With r2SCAN+rVV10, we obtain for hydroxyl-terminated monoclinic ZrO2(001) with 7.5 bridging OH/nm², loaded with 7.5 HCl/nm² (1.07 nm² cell) (remark: a rebuilt layer, which a real surface needn't reach) a mean Bader charge of added Cl bonded to 1 Zr of -0.69 e and a mean length of the Cl-Zr bonds formed by added Cl with Zr coordination number 1 of 2.569 angstrom.

With r2SCAN+rVV10, we obtain for the surface obtained by adsorbing 7.0 HBr per nm² on the bare (001) face of anatase TiO2 (1.28 nm² cell) (remark: a rebuilt layer, which a real surface needn't reach; the starting surface has a lower form) a mean Bader charge of added Br bonded to 1 H of -0.23 e and a mean length of the Br-H bonds formed by added Br with H coordination number 1 of 1.452 angstrom.